hydrogen-terminated germanium (111) with one Ge-H bond per top-layer atom, etch step (*Ge)2GeF2 + HF(g) → (*Ge)GeF3 + *GeH (HF breaking the Ge-Ge back bond; once the site has reacted with 1 HF), 1.25 nm² cell / r2SCAN+rVV10 (remark: not checked against measurements) / E_ads of the reactant (negative if bound): -0.44 eV / ΔE_rxn from isolated reactants to product: -0.10 eV